DFT results

orthorhombic ScRuSi by r2SCAN -> average interband ε₂ between 800 and 2500 nm 26
Zr$_{4}$Ta$_{3}$ (space group P6/mmm) by r2SCAN -> ω$_{p}$ 3.49 eV, root mean square (RMS) electron velocity on the Fermi surface 2.81 ×10⁵ m/s, bulk resistivity × electron mean free path 12.0 ×10⁻¹⁶ Ω m², minimum plasma frequency 3.20 eV, largest principal plasma frequency 3.63 eV, resistivity–mean free path product along the best axis 11.6 ×10⁻¹⁶ Ω m²